Simulation summary

| Compound | Symmetry | System | Functional | Remark | Result |
|---|---|---|---|---|---|
| orthorhombic HfNb$_{3}$O$_{8}$ | Pmmm | +1.6% biaxial strain parallel to (001), zero out-of-plane strain | DFT (PBEsol) | - | density of states within about 0.4 eV of the Fermi level 0.486 states/eV per atom; energy relative to the unstrained cell 10.59 meV/atom; mean in-plane stress, positive in tension 8.988 GPa |
| Co2Pd3Ni3Ge8 | Pm | -0.8% biaxial strain in the (100) plane | r2SCAN meta-GGA | - | density of states within about 0.4 eV of the Fermi level 0.342 states/eV per atom |
| HfTa5C6 | C2/m | +1.5% shear strain between [010] and [001] | DFT (PBE) | - | density of states within about 0.4 eV of the Fermi level 0.300 states/eV per atom; energy relative to the unstrained cell 1.755 meV/atom; shear stress 3.282 GPa |
| trigonal NiSiN$_{2}$ | P3m1 | - | DFT (PBEsol) | - | density of states within about 0.4 eV of the Fermi level 0.525 states/eV per atom |
| hexagonal Cu$_{2}$PI | P$\bar{6}$m2 | - | DFT-LDA | - | density of states within about 0.4 eV of the Fermi level 0.363 states/eV per atom |
| orthorhombic ScVNb$_{2}$O$_{8}$ | C222 | keeping the ScAlNb$_{2}$O$_{8}$ lattice | r2SCAN meta-GGA | - | density of states within about 0.4 eV of the Fermi level 0.226 states/eV per atom; spin polarisation near the Fermi level 83.87 %; largest spin moment on one atom 1.672 μB |
| orthorhombic FeCoPt$_{2}$ | Cmmm | - | DFT (PBEsol) | - | density of states within about 0.4 eV of the Fermi level 0.988 states/eV per atom; spin polarisation near the Fermi level -47.10 %; largest spin moment on one atom 2.960 μB |
| InVSe4 | P21/c | spins ferromagnetic | r2SCAN meta-GGA | - | density of states within about 0.4 eV of the Fermi level 0.362 states/eV per atom; spin polarisation near the Fermi level -1.94 %; largest spin moment on one atom 2.005 μB |
| monoclinic WMoSe$_{2}$Te$_{2}$ | P2$_{1}$/m | +1.6% biaxial strain parallel to (001) | PBE+D3(BJ) | - | density of states within about 0.4 eV of the Fermi level 0.323 states/eV per atom; energy relative to the unstrained cell 5.730 meV/atom; mean in-plane stress, positive in tension 2.515 GPa |
| tetragonal W$_{2}$Mo$_{2}$GeSi$_{7}$ | P4mm | +2.4% biaxial strain parallel to (001), zero out-of-plane strain | revTPSS | - | density of states within about 0.4 eV of the Fermi level 0.124 states/eV per atom |
| orthorhombic Pb$_{3}$VN$_{3}$ | Cmcm | keeping the Ca$_{3}$VN$_{3}$ lattice | DFT (PBEsol) | - | density of states within about 0.4 eV of the Fermi level 0.350 states/eV per atom |
| orthorhombic W$_{2}$GeSiO$_{8}$ | Cmm2 | - | DFT-LDA | - | density of states within about 0.4 eV of the Fermi level 0.324 states/eV per atom |
| trigonal Pd$_{3}$Ni$_{5}$Ge$_{2}$Si$_{2}$ | P3m1 | - | DFT (PBE) | - | density of states within about 0.4 eV of the Fermi level 0.467 states/eV per atom |
| WMo2ReS8 | P-6m2 | - | r2SCAN meta-GGA | - | density of states within about 0.4 eV of the Fermi level 0.241 states/eV per atom |
| monoclinic WGeSi | Cm | - | r2SCAN meta-GGA | - | density of states within about 0.4 eV of the Fermi level 0.154 states/eV per atom |
| monoclinic Pt$_{2}$Pd$_{2}$GeSi | Cm | +2.4% [010] uniaxial strain | r²SCAN+SOC | - | density of states within about 0.4 eV of the Fermi level 0.340 states/eV per atom |
| orthorhombic Ti$_{2}$NbN$_{3}$ | Pmmm | - | vdW-DF | - | density of states within about 0.4 eV of the Fermi level 0.451 states/eV per atom |
| gamma-Ag$_{5}$Zn$_{8}$ | - | +3% [111] uniaxial strain | DFT (PBE) | doubtful | density of states within about 0.4 eV of the Fermi level 0.184 states/eV per atom |
| orthorhombic Ti$_{2}$TaVSe$_{8}$ | Cmm2 | - | DFT (PBE) | - | density of states within about 0.4 eV of the Fermi level 0.510 states/eV per atom; spin polarisation near the Fermi level 35.48 %; largest spin moment on one atom 1.288 μB |
| tetragonal Sr$_{2}$TiRuO$_{6}$ | P4/mcc | - | WC | - | density of states within about 0.4 eV of the Fermi level 0.376 states/eV per atom |
| trigonal SbGa$_{5}$P$_{3}$As$_{3}$ | P3m1 | at a pressure of 4.5 GPa | DFT (PBEsol) | - | density of states within about 0.4 eV of the Fermi level 0.250 states/eV per atom |
| orthorhombic W$_{2}$CoPtP$_{2}$ | Pmn2$_{1}$ | -1.5% biaxial strain parallel to (001) | DFT (PBE) | - | density of states within about 0.4 eV of the Fermi level 0.627 states/eV per atom; energy relative to the unstrained cell 7.677 meV/atom; mean in-plane stress, positive in tension -5.939 GPa |
| hexagonal Au$_{4}$C$_{2}$N$_{3}$F$_{3}$ | P$\bar{6}$2m | - | PBE+D3(BJ) | doubtful | density of states within about 0.4 eV of the Fermi level 0.554 states/eV per atom |
| monoclinic Mo$_{3}$Ti$_{4}$N$_{7}$ | C2/m | - | WC | - | density of states within about 0.4 eV of the Fermi level 0.391 states/eV per atom |
| trigonal HfTa$_{4}$NbC$_{6}$ | P3m1 | - | r2SCAN meta-GGA | - | density of states within about 0.4 eV of the Fermi level 0.286 states/eV per atom |
| trigonal CuCd$_{5}$O$_{6}$ | P31m | - | PBE+U | doubtful | density of states within about 0.4 eV of the Fermi level 0.028 states/eV per atom; spin polarisation near the Fermi level -26.45 % |
| TiMn2 | P63/mmc | - | DFT-LDA | - | density of states within about 0.4 eV of the Fermi level 1.341 states/eV per atom |
| cubic Zn$_{3}$S$_{4}$ | Fd$\bar{3}$m | - | DFT (PBE) | - | density of states within about 0.4 eV of the Fermi level 0.721 states/eV per atom |
| In5GaSb6 | C2/m | +2.4% shear strain between [010] and [001] | PBEsol+D3 | doubtful | density of states within about 0.4 eV of the Fermi level 0.542 states/eV per atom |
| monoclinic Ti$_{4}$GeSi$_{7}$ | C2 | -1.5% [001] uniaxial strain | DFT (PBEsol) | - | density of states within about 0.4 eV of the Fermi level 0.337 states/eV per atom; energy relative to the unstrained cell 4.063 meV/atom; uniaxial stress, positive in tension -6.269 GPa |
| orthorhombic TiRuNi$_{2}$Si$_{8}$ | Cmmm | - | revPBE | - | density of states within about 0.4 eV of the Fermi level 0.323 states/eV per atom |
| tetragonal Ni$_{11}$Ge$_{2}$Te$_{4}$ | P4mm | at a pressure of 8 GPa | rVV10 | - | density of states within about 0.4 eV of the Fermi level 0.663 states/eV per atom |